sulfur-vacancy–fluorine complex near the interface of amorphous-HfO2-capped monolayer MoS2, 1.5 Å from interface 1 in monolayer MoS2 / r²SCAN+rVV10 (remark: one site in one model; a nearby site is lower; a lower state of another sort isn't counted; a broken-symmetry spin state; not checked against measurements) / binding energy (positive if bound) relative to interstitial F 0.3 Å into the monolayer MoS2 (Fermi level at the CBM of monolayer MoS2): -0.92 eV